DFT results

With HSE06 on r²SCAN geometries, we obtain for an O atom (bonded to 3 In and 1 Zn; 3.09 Å from the defect) at an O vacancy holding two H (charge 0; as two H on metals; the missing O was bonded to 1 In, 1 Ga and 1 Zn; nearest metals Ga at 1.8 Å, Zn at 2.2 Å, In at 2.3 Å, Zn at 2.8 Å and Ga at 3.6 Å) in amorphous InGaZnO4 (remark: such values missed their lab check; a learned potential made the glass; includes a lasting rearrangement of the glass) a quadrupole coupling C_Q of ¹⁷O of -3.70 MHz.
With PBE0-D3(BJ), we obtain for the gas-phase reaction PtCl → Pt + Cl (remark: not checked against measurements; spin-orbit coupling is treated only roughly; a ground state's spin is unsure) a bond dissociation enthalpy at 298 K of 294.2 kJ/mol and a reaction entropy at 298 K and 1 bar of 99 J/(mol K).
Calculations on a ferromagnetic Ni(100) slab with one O-for-Ni substitution 3.4 Å below the surface (structural relaxation displaces oxygen from the site) with rev-vdW-DF2 yield a height of O above the clean surface's top atoms of -3.89 Å, a displacement of O from the lattice site of 0.84 Å, a distance from O to the nearest Ni of 1.87 Å, a Bader charge of O of -0.85 e, a change in the slab's magnetic moment of -0.4 μB and a largest displacement of a host atom of 0.07 Å.
With r²SCAN+rVV10, we obtain for the reaction [C6H5N]H* + CoCp2 → [C6H5N]Co(C5H5)* + CpH (CoCp2 = bis(cyclopentadienyl)cobalt) at a full inhibitor layer of aniline (bound by aniline → C6H6N* + ½ H2; 2.0 per nm²) on Co (0001), bare (simulation cell cross-section 1.47 nm²) (remark: a spectator ligand has slipped on or left its metal) a Bader charge of the reacting N atom at the transition state of -1.20 e, a Bader charge of the reacting H atom at the transition state of 0.01 e, a Bader charge of the reacting Co atom at the transition state of 0.76 e and a Bader charge of the reacting C atom at the transition state of 0.05 e.
Calculations on the reaction OH* → H* + O* on Si-terminated tetragonal MoSi2(112) precovered with 14.5 O per nm² (cell cross-section 1.24 nm^2) with r²SCAN+rVV10//rev-vdW-DF2 (remark: the same calculation in rev-vdW-DF2 missed its lab check on clean surfaces' barriers; the layer has a lower arrangement that the search missed; the surface itself rearranges; counts from the reactant's rearranged layer; the top may be too high, as its layer is in a higher form than the reactant's; may include a further rebuilding of the surface) yield an energy of the transition state less that on the clean surface, both relative to the gas of -0.18 eV.
Calculations on the reaction Al(CH3CH(CH2)CH3)3* → Al(CH3CH(CH2)CH3)2* + CH3CH(CH2)CH3* on Al-terminated θ-CuAl2(001) precovered with 21.9 Cu per nm² (cell cross-section 1.83 nm^2) with r²SCAN+rVV10//rev-vdW-DF2 (remark: the same calculation in rev-vdW-DF2 missed its lab check on clean surfaces' barriers; the layer has a lower arrangement that the search missed; the layer is metastable) yield an activation barrier from the adsorbed reactant of 0.19 eV and an energy of the transition state relative to the gas-phase reactant of -2.66 eV.
With rev-vdW-DF2, we obtain for the reaction HCOOH* → HCO* + OH* on Ru(0001) precovered with 1.9 (EtCp) per nm² (cell cross-section 1.59 nm^2) (remark: this method missed its lab check on clean surfaces' barriers; the clean surface's cell may differ in width) an energy of the transition state less that on the clean surface, both relative to the gas of 0.07 eV.
With LAK + Boltzmann transport with a constant mean free path, we obtain for Ni2SnP (Pnma) (r2SCAN structure, axes b < c < a) (remark: not checked against measurements) a transverse orbital magnetoresistance Δρ/ρ (averaged over three axes, with field times mean free path at 100 T nm) of 2.7 %, a transverse orbital magnetoresistance Δρ/ρ (averaged over three axes, with field times mean free path at 1000 T nm) of 43 %, a longitudinal orbital magnetoresistance Δρ/ρ (averaged over three axes, with field times mean free path at 100 T nm) of 1.2 % and a longitudinal orbital magnetoresistance Δρ/ρ (averaged over three axes, with field times mean free path at 1000 T nm) of 14 %.